Calculated properties

HSE06//r2SCAN+rVV10 predicts that InP (110) surface, bare before adsorption, with 1.4 × 10¹⁴ F atoms/cm² adsorbed (periodic surface cell, 1.47 nm² in area) (remark: r2SCAN+rVV10 missed its lab check on level shifts) has a shift of the vacuum level from the unmodified surface, relative to the potential deep in the slab of 0.42 eV.
rev-vdW-DF2//r2SCAN+rVV10 predicts that initially clean monoclinic HfO2(-111) with 0.8 HBr per nm² adsorbed (periodic surface cell, 1.31 nm² in area) has a shift of the vacuum level from the unmodified surface, relative to the potential deep in the slab of 0.14 eV.
HSE06//r2SCAN+rVV10 gives HF-adsorbed anatase TiO2(101) (7.8 HF/nm², initially bare) (periodic surface cell, 1.16 nm² in area) (remark: a rebuilt layer, which a real surface needn't reach) a shift of the vacuum level from the unmodified surface, relative to the potential deep in the slab of 0.51 eV.
rev-vdW-DF2//r2SCAN+rVV10 gives a rearranged NH2- and NH-terminated amorphous Si3N4 surface in which 0.9 NH2 groups per nm² have been replaced by bromine (periodic surface cell, 1.16 nm² in area) (remark: one patch of a glass that a learned potential made) a shift of the vacuum level from the unmodified surface, relative to the potential deep in the slab of 0.34 eV.
r2SCAN+rVV10 gives the clean C(100)-(2×1) surface of diamond, with symmetric dimers, after uptake of 4.0 H atoms/nm² (periodic surface cell, 1.01 nm² in area) (remark: r2SCAN+rVV10's magnetism here may be an artefact; this method missed its lab check on level shifts) a shift of the vacuum level from the unmodified surface, relative to the potential deep in the slab of -0.74 eV.
r2SCAN+rVV10 gives HBr/MgO(100) (11.4 molecules nm⁻² adsorbed on the clean surface) (periodic surface cell, 1.41 nm² in area) (remark: a rebuilt layer, which a real surface needn't reach) a shift of the vacuum level from the unmodified surface, relative to the potential deep in the slab of 2.50 eV.
rev-vdW-DF2//r2SCAN+rVV10 predicts that Si(100)-p(2×2) + 10.2 F/nm², adsorbed on the bare buckled-dimer surface (periodic surface cell, 1.18 nm² in area) (remark: a rebuilt layer, which a real surface needn't reach; r2SCAN+rVV10 missed its lab check on level shifts) has a shift of the vacuum level from the unmodified surface, relative to the potential deep in the slab of 1.29 eV.
HSE06//r2SCAN+rVV10 predicts that initially bare α-Al2O3(0001), after adsorbing 15.3 HF per nm² (1.37 nm² cell) (remark: a rebuilt layer, which a real surface needn't reach) has a shift of the vacuum level from the unmodified surface, relative to the potential deep in the slab of 1.31 eV.